When ZnLaSi (space group P6̄m2) (+2% (0001) biaxial strain) is calculated with r2SCAN+rVV10, the electronic density of states near the Fermi level (within about 0.2 eV) is 0.635 states/eV per atom, the Fermi-surface average of vF is 3.576 10⁵ m/s, the energy relative to the unstrained structure is 10.80 meV atom⁻¹ and the mean in-plane stress (negative in compression) is 3.682 GPa. When ZnAg₃Sc₂Mg₂ (space group P4̄m2) is calculated with GGA-PBEsol, the electronic density of states near the Fermi level (within about 0.2 eV) is 0.624 states/eV per atom, the modulus of rigidity (Hill average) is 34.69 GPa, the VRH-averaged elastic modulus E is 91.08 GPa, the single-crystal elastic constant C11 is 141.9 GPa, the single-crystal elastic constant C12 is 31.08 GPa and the single-crystal elastic constant C13 is 69.74 GPa. We ran PBEsol+SOC on ZnIrFeHf (space group F4̄3m) and found that its electronic density of states near the Fermi level (within about 0.2 eV) is 1.163 states/eV per atom, its largest atomic spin magnetic moment is 1.081 Bohr magnetons and its magnitude of the largest atomic orbital magnetic moment is 0.092 Bohr magnetons. When Zn₂Au₃Ta (space group P4/mmm) is calculated with r²SCAN, the electronic density of states near the Fermi level (within about 0.2 eV) is 0.331 states/eV per atom, the ħω_p (directional average) is 6.797 eV, the bare in-plane plasma frequency ωp,ab is 7.482 eV, the c-axis Drude plasma frequency is 5.159 eV, the mean ρ0 × λ over crystal directions is 10.17 10⁻¹⁶ Ω m² and the ab-plane ρ × λ is 8.406 10⁻¹⁶ Ω m². When Ni3In (space group Pm-3m) (+1% uniaxial strain along [110]) is calculated with r2SCAN+rVV10, the electronic density of states near the Fermi level (within about 0.2 eV) is 0.686 states/eV per atom, the Fermi-surface average of vF is 2.967 10⁵ m/s, the spin polarisation near the Fermi level is -64.10 %, the largest atomic spin magnetic moment is 0.359 Bohr magnetons, the energy relative to the unstrained structure is 0.795 meV atom⁻¹ and the uniaxial stress (+ tensile, − compressive) is 2.010 GPa. We ran PBEsol+SOC on Ag₅Ti (space group P4/mmm) and found that its electronic density of states near the Fermi level (within about 0.2 eV) is 0.711 states/eV per atom. When Ti2NiAu (space group P4mm) (-2.4% biaxial strain in the (100) plane) is calculated with GGA-PBEsol, the electronic density of states near the Fermi level (within about 0.2 eV) is 0.798 states/eV per atom, the Fermi-surface average of vF is 2.832 10⁵ m/s, the energy relative to the unstrained structure is 9.760 meV atom⁻¹ and the mean in-plane stress (negative in compression) is -4.185 GPa. When Sc2IrCo (space group Fm-3m) is calculated with SCAN+rVV10, the electronic density of states near the Fermi level (within about 0.2 eV) is 0.429 states/eV per atom, the Fermi-surface average of vF is 5.426 10⁵ m/s, the spin polarisation near the Fermi level is -5.59 % and the largest atomic spin magnetic moment is 1.349 Bohr magnetons. When W₅Nb₂ (space group R3̄m) is calculated with HSE, the electronic density of states near the Fermi level (within about 0.2 eV) is 0.350 states/eV per atom. When Pt₂Si (space group I4/mmm) (+5.4% [110]/[001] shear strain) is calculated with GGA-PBEsol, the electronic density of states near the Fermi level (within about 0.2 eV) is 0.248 states/eV per atom, the Fermi-surface average of vF is 10.37 10⁵ m/s, the energy relative to the unstrained structure is 8.635 meV atom⁻¹ and the shearing stress is 3.413 GPa. When Mg2ScPd (space group F-43m) is calculated with r²SCAN, the electronic density of states near the Fermi level (within about 0.2 eV) is 0.776 states/eV per atom, the Fermi-surface average of vF is 3.892 10⁵ m/s, the ħω_p (directional average) is 4.298 eV and the mean ρ0 × λ over crystal directions is 11.89 10⁻¹⁶ Ω m². We ran GGA-PBEsol on HfSe (space group P63/mmc) and found that its electronic density of states near the Fermi level (within about 0.2 eV) is 0.281 states/eV per atom and its Fermi-surface average of vF is 5.301 10⁵ m/s. We ran optB88-vdW on PbCdS₂ (space group P4/mmm) and found that its electronic density of states near the Fermi level (within about 0.2 eV) is 0.142 states/eV per atom. We ran r2SCAN-L on Rh₂LiGe (space group Fm3̄m) (constrained to the LiCu₂Ge lattice) and found that its electronic density of states near the Fermi level (within about 0.2 eV) is 0.263 states/eV per atom and its Fermi-surface average of vF is 8.208 10⁵ m/s. When ZnNbSc₂ (space group P4/mmm) (constrained to the Sc₂ZrZn lattice) is calculated with r2SCAN+rVV10, the electronic density of states near the Fermi level (within about 0.2 eV) is 0.819 states/eV per atom and the Fermi-surface average of vF is 3.317 10⁵ m/s. When MgSi (space group Cmcm) is calculated with DFT-LDA, the electronic density of states near the Fermi level (within about 0.2 eV) is 0.334 states/eV per atom and the Fermi-surface average of vF is 7.861 10⁵ m/s. When AsTe₃ (space group Pmmm) (constrained to the SbTe₃ lattice) is calculated with HSE (remark: doubtful), the electronic density of states near the Fermi level (within about 0.2 eV) is 0.474 states/eV per atom and the Fermi-surface average of vF is 14.24 10⁵ m/s. We ran HSE on Zr4TiAg (space group P4/mmm) and found that its electronic density of states near the Fermi level (within about 0.2 eV) is 0.878 states/eV per atom. We ran DFT-LDA on SrLaAu2P2 (space group P-3m1) and found that its electronic density of states near the Fermi level (within about 0.2 eV) is 0.371 states/eV per atom. When MgRhZn (space group Pm) is calculated with r²SCAN, the electronic density of states near the Fermi level (within about 0.2 eV) is 0.319 states/eV per atom. When ZrNbW2Ge2 (space group P4mm) is calculated with HSE, the electronic density of states near the Fermi level (within about 0.2 eV) is 0.450 states/eV per atom. When AlCuLaSi₂ (space group I4̄m2) is calculated with r2SCAN+SOC, the electronic density of states near the Fermi level (within about 0.2 eV) is 0.397 states/eV per atom. When In₄NAs₃ (space group R3m) (-2.4% (0001) biaxial strain) is calculated with r²SCAN, the electronic density of states near the Fermi level (within about 0.2 eV) is 0.093 states/eV per atom, the energy relative to the unstrained structure is 11.42 meV atom⁻¹ and the mean in-plane stress (negative in compression) is -3.130 GPa. When AgPd₂Sr₂ (space group Immm) is calculated with HSE, the electronic density of states near the Fermi level (within about 0.2 eV) is 0.270 states/eV per atom, the modulus of rigidity (Hill average) is 20.30 GPa, the VRH-averaged elastic modulus E is 53.92 GPa, the ν_VRH is 0.328, the longitudinal wave velocity of the polycrystalline aggregate is 3.466 km/s and the polycrystalline transverse sound velocity is 1.754 km/s. When GaAgHf (space group P6̄m2) is calculated with PBEsol+SOC, the electronic density of states near the Fermi level (within about 0.2 eV) is 0.559 states/eV per atom and the Fermi-surface average of vF is 4.548 10⁵ m/s. When ordered ZnSe₀.₂₅Te₀.₇₅ (space group P4/mmm) is calculated with GGA-PBEsol, the electronic density of states near the Fermi level (within about 0.2 eV) is 0.432 states/eV per atom, the modulus of rigidity (Hill average) is 30.82 GPa, the VRH-averaged elastic modulus E is 80.01 GPa, the single-crystal elastic constant C11 is 109.2 GPa, the single-crystal elastic constant C12 is 56.52 GPa and the single-crystal elastic constant C13 is 40.14 GPa. When Al₃NiLa (space group I4̄m2) is calculated with HSE, the electronic density of states near the Fermi level (within about 0.2 eV) is 0.408 states/eV per atom. We ran r²SCAN on InCuAuHf (space group F4̄3m) (constrained to the HfPdCuIn lattice) and found that its electronic density of states near the Fermi level (within about 0.2 eV) is 0.300 states/eV per atom, its Fermi-surface average of vF is 7.761 10⁵ m/s, its ħω_p (directional average) is 5.562 eV and its mean ρ0 × λ over crystal directions is 13.44 10⁻¹⁶ Ω m². We ran r²SCAN on Fe₃Mn₂ (space group C2/m) (remark: doubtful: the run may have ended in a false, metastable or unconverged electronic or spin state) and found that its electronic density of states near the Fermi level (within about 0.2 eV) is 0.841 states/eV per atom, its spin polarisation near the Fermi level is 51.33 % and its largest atomic spin magnetic moment is 2.523 Bohr magnetons. When La₂Cu₂Sb₂N (space group I4/mmm) is calculated with r²SCAN, the electronic density of states near the Fermi level (within about 0.2 eV) is 0.656 states/eV per atom. When GaPtNiCa₂ (space group Imm2) (under an applied pressure of 3 GPa) is calculated with GGA-PBEsol, the electronic density of states near the Fermi level (within about 0.2 eV) is 0.507 states/eV per atom. When Au3Cu (space group Pm-3m) (-1.5% uniaxial strain along [111]) is calculated with HSE, the electronic density of states near the Fermi level (within about 0.2 eV) is 0.266 states/eV per atom, the Fermi-surface average of vF is 10.09 10⁵ m/s, the energy relative to the unstrained structure is 0.747 meV atom⁻¹ and the uniaxial stress (+ tensile, − compressive) is -1.292 GPa.